First-principles data

Ni4Sb2Y (No. 136), (100) face, t_film = 11.1 Å | HSE06 | electron work function: 4.17 eV
O4TiV (No. 109) | PBEsol | D(E) averaged from about 0.4 eV below to about 0.4 eV above EF: 0.333 states/eV per atom | electron spin polarization in an energy window around EF: 79.83 % | maximum local spin moment: 0.786 μB
SeSnTeZn (No. 186) | rVV10 (remark: without LO-TO splitting) | highest Γ-point phonon frequency: 207 cm⁻¹
CaZnTeO5 (C2/c) | HSE06 | computed minimum direct energy gap: 3.866 eV
Al3Ga2Zr (No. 15), (001) face, t_film = 3.9 Å | PET-MAD-S 1.6 (machine-learned potential) | surface energy γ: 1.21 J/m^2
Ni3Pd (No. 166), (10-10) face, t_film = 3.7 Å | HSE06 (remark: doubtful) | electron work function: 4.37 eV
Ba2Sr3CaO6 (C2) | MACE-MPA-0 (machine-learned potential) | polycrystalline transverse sound velocity: 3.041 km s⁻¹ | θD from elastic constants: 380.6 K
AsMnSe (No. 14) | LDA | D(E) averaged from about 0.4 eV below to about 0.4 eV above EF: 0.693 states/eV per atom | electron spin polarization in an energy window around EF: -47.08 % | maximum local spin moment: 1.021 μB
La2Pd2Pt (No. 71), (001) face, t_film = 4.0 Å | PBEsol | electron work function: 2.45 eV
SrAs (P-6m2), (11-20) surface, 14.4 Å film | HSE06 | computed E_gap: 0.37 eV
Al3Ga2In2P7 (No. 160), neutral vacant Ga site (VGa) (site 2 of 2), periodic cell with 42 atoms | HSE06 (remark: doubtful: the moment doesn't fit the electron count, so bands are partly filled on this k-mesh) | computed largest energy gap near the Fermi level: 0.993 eV | computed HOMO-LUMO energy gap ΔEHL: 0.000 eV | total spin moment ms of the cell: 2 μB | maximum local spin moment: 0.406 μB
Ga2Mg6Sr (No. 123) | MN12-L | D(E) averaged from about 0.4 eV below to about 0.4 eV above EF: 0.504 states/eV per atom
Ni4TiSi3 (Cmm2) | r2SCAN | formation energy from the elements: -0.40 eV/atom
InSn5Y8 (No. 82), neutral Y interstitial (Y(i)), periodic cell with 28 atoms | PBEsol (remark: doubtful: the average over energy may be far from the value at the Fermi level itself, and can even change the other way) | D(E) averaged from about 0.4 eV below to about 0.4 eV above EF: 0.658 states/eV per atom
AgAuMgTi (No. 216) | HSE06 (remark: doubtful: it includes the strain energy of another functional's geometry) | formation energy from the elements: -0.24 eV/atom
S2Se2VZr (No. 164) | LDA | D(E) averaged from about 0.4 eV below to about 0.4 eV above EF: 0.448 states/eV per atom | electron spin polarization in an energy window around EF: 57.27 % | maximum local spin moment: 1.338 μB
MnPPd (No. 157), neutral vacant P site (VP) (9-fold site), 27 atoms per supercell, pure elements as reference | SCAN (remark: doubtful: it includes the strain energy of another functional's geometry) | formation energy: 2.23 eV
Ag2AlTe3 (No. 9), (010) face, t_film = 6.6 Å | PBEsol | electron work function: 5.51 eV
CdCl6InRb (No. 149) | HSE06 | length of lattice vector a: 6.759 angstrom | lattice parameter c: 7.334 angstrom
β-Li3TaO4 (C2/c), Nb substituting for Ta, 1 in 4 | PBEsol | energy of substitution: 0.60 eV
In4AlN5 (Cm), (010) surface, 3.4 Å film | HISS (remark: doubtful: the cells may differ in a second way, such as a distortion that only some of them made, so their differences needn't come from the stated change) | computed E_gap: 2.54 eV
BaCuMg (No. 129), (100) face, t_film = 4.3 Å | r2SCAN | surface energy γ: 0.63 J/m^2
GeO4Ti (No. 119), (100) face, t_film = 9.3 Å | PBEsol | computed minimum direct energy gap: 2.737 eV
FLaO3Si (No. 189) | r2SCAN | average electron effective mass: 0.53 m₀